Ti$_{0.27}$La$_{0.26}$Nb$_{0.19}$Te$_{0.28}$O$_{1.965}$ glass by r2SCAN+rVV10 (remark: a learned potential made the glass) -> density ρ 5.227 g cm⁻³, Young's modulus 70.175 GPa, average cation coordination 5.647, average bond length 2.158 Å, ΔE$_{form}$ -2.741 eV per atom
AlZrBaO$_{x}$N$_{y}$ glass (Al:Zr:Ba = 55:25:20, O:N = 87:13) by r2SCAN meta-GGA (remark: a learned potential made the glass) -> DC dielectric constant 13.019